DFT results

formula	space group	case	functional	remark	result	experiment
Na2Sc2Sb2O	I4/mmm	-	r2SCAN	-	ΔH_f -1.54 eV/atom	-
La2Rh5B4	Fmmm	-	r2SCAN	-	bulk elastic modulus 186 GPa	-
Mg3P2	Ia-3	-	r2SCAN	-	shear modulus G 36 GPa; Young's modulus 90 GPa	-
Y3Al5O12 garnet	-	-	r2SCAN	-	density 4.55 g/cm³; E_compound − E_competing phases -21 meV atom⁻¹; E_coh 6.80 eV/atom	density 4.55 g/cm³ (garnet, specific gravity)
NaFeAlH6	P312	-	r2SCAN	-	density 2.32 g/cm³; E_compound − E_competing phases -48 meV atom⁻¹; E_coh 2.80 eV/atom	-
(2-1-13)-oriented Co2Sn3S3 surface	R-3	no spin	r2SCAN	-	surface energy 0.98 J/m²	-
Sr2Sn	Fm-3m	light: 638, lifetime: 1, gap: HSE06, bands: semilocal	a photovoltaic cell's simulation (drift-diffusion, with HSE06's gap and AMSET on r²SCAN's bands)	-	power conversion efficiency under 638 nm laser illumination 12.9 %; open-circuit voltage (V_OC) at a laser wavelength of 638 nm 0.40 V; short-circuit current per unit incident power under 638 nm laser illumination 467 mA/W; fill factor (FF) under a 638 nm laser 69 %	-
(111)-oriented A15 V3Si surface	-	-	r2SCAN	-	surface energy 2.60 J/m²	-
ordered Mg0.5Hg0.5Te	P-4m2	-	r²SCAN+rVV10	-	ΔH_f -0.58 eV/atom	-
Ni2ZrO4	Fd-3m	-	r²SCAN+U	-	ΔH_f -2.22 eV/atom	-
C15 ScAl2	-	-	r2SCAN	-	ΔH_f -0.53 eV/atom	formation enthalpy -141.6 kJ/mol (reaction calorimetry)
Fe3Ir2	C2/m	(11-2) surface	r2SCAN	-	surface energy 2.25 J/m²	-
Eu2ZnGe3	P63/mmc	-	r2SCAN	the magnetic order is undecided	magnetization M 0.00 Bohr magnetons per atom	-
Ir2Pb3	R-3c	-	r2SCAN	-	shear modulus G 17 GPa; Young's modulus 50 GPa	-
Ti2NbSi	P42/n	-	r2SCAN	-	density 5.50 g/cm³; E_compound − E_competing phases -3 meV atom⁻¹; E_coh 5.65 eV/atom; electronic DOS g(E_F) 0.78 per eV per atom	-
NaCu3F7	C2/c	-	r²SCAN+U	-	magnetization M 0.00 Bohr magnetons per atom	-
NaNbO2	P63/mmc	-	r2SCAN	-	density 5.65 g/cm³; E_compound − E_competing phases -90 meV atom⁻¹; E_coh 5.76 eV/atom	-
zinc-blende BP	F-43m	-	r2SCAN	-	density 2.97 g/cm³; E_compound − E_competing phases -294 meV atom⁻¹; E_coh 5.27 eV/atom	density 2.9 g/cm³, cohesive energy 5.04 eV per atom (heats of formation)
(011)-oriented CaPbAl4O8 surface	Imm2	-	r2SCAN	-	surface energy 1.39 J/m²	-
BeGeP2	I-42d	(101) surface	r2SCAN	-	surface energy 1.16 J/m²	-
(01-18)-oriented InAsTe3 surface	R3m	-	r²SCAN+rVV10	-	surface energy 0.33 J/m²	-
Ag2HgSiSe2S2	C2	-	HSE06	-	theoretical VBM–CBM gap 1.26 eV	-
CsErSe2	R-3m	-	r²SCAN+rVV10	-	mean atomic volume 31.2 Å³ per atom	-
Ga2VO4	P4122	-	r²SCAN+U+rVV10	-	maximum local moment m_max 2.15 Bohr magnetons; magnetisation μ_0M 0.00 T; ferromagnetic stabilization energy relative to the lowest competing magnetic order -183 meV per magnetic atom	-